formula & space group & system & method & result \\
\hline
CaFe$_8$As$_{24}$ & Pm-3 & - & DFT-r2SCAN & heat of formation -0.17 eV/atom \\
Al$_2$RuO$_5$ & C2/c & - & DFT-r2SCAN & net magnetic moment μ 0.00 μB/atom \\
Sr$_3$RuIO$_9$ & R-3 & - & DFT-r2SCAN & calculated E$_g$^dir 0.27 eV \\
CoScSe & Pnma & - & r2SCAN+rVV10 & net magnetic moment μ 0.00 μB/atom \\
Mg2SnPBr3 & P21/m & - & r2SCAN+rVV10 & net magnetic moment μ 0.00 μB/atom \\
Sr3V2O8 & R-3m & (10-11) surface & DFT-r2SCAN & ionization potential 4.96 eV \\
LaMgNiN$_3$ & P2$_1$/m & - & DFT-r2SCAN & calculated VBM–CBM gap 0.00 eV \\
Rb2KI2 & P4/nmm & (113) surface & r2SCAN+rVV10 & surface formation energy 0.17 J m-2 \\